[LDA] CrNi (P4/mmm): net magnetic moment = 0.00 μB per atom
[r2SCAN] KAlBiH (P3m1): volume = 26.3 Å³ per atom
[HISS] TiNb2WCo2 (I4mm), +3% (001) biaxial strain, out-of-plane dimension fixed: density of states within about 0.4 eV of the Fermi level = 0.600 states/eV per atom, energy relative to the unstrained cell = 42.78 meV/atom, mean in-plane stress, positive in tension = 14.65 GPa
[r2SCAN+rVV10] C18H19I2FeN6O3S2 (Cc): volume = 11.5 Å³ per atom
[PET-OMat-S (machine-learned potential)] CuAu-ordered AISe: energy relative to the I-42d order = 8.874 meV/atom
[PET-OMat-S (machine-learned potential)] LaCr2SiGeC (P4mm): volume = 15.0 Å³ per atom
[PBEsol] Mn2Ag5Ga (P2/m): lattice constant a = 5.685 Å, lattice constant b = 3.944 Å, lattice constant c = 11.39 Å, density = 9.347 g/cm³, mean distance to the nearest neighbour = 2.775 Å, β of the conventional cell = 90.01 °
[PBEsol+DMFT] Fe14CoNi (I4/mmm): theoretical band gap = 0.00 eV